DFT results

Crystal; Case; Method; Kinetic energy of the H along the normal (at 2.26 fs) [eV]; Kinetic energy of the H along the normal (at 5.22 fs) [eV]; Kinetic energy of the H along the normal (at 9.55 fs) [eV]; Kinetic energy of the H along the normal (at 15.58 fs) [eV]
OH/H-terminated Si0.5Ge0.5(100), OH on dimer Si and H on dimer Ge, on alternate sides of the row; recoil ejection of H from the surface, outward normal impulse on the hydrogen atom, bound to 1 surface germanium atom and recessed 0.64 Å from the highest atom, recoil energy 3.315 eV, one trajectory in a 1.22 nm² cell at 0 K; r²SCAN molecular dynamics; 2.33; 1.08; 0.50; 0.25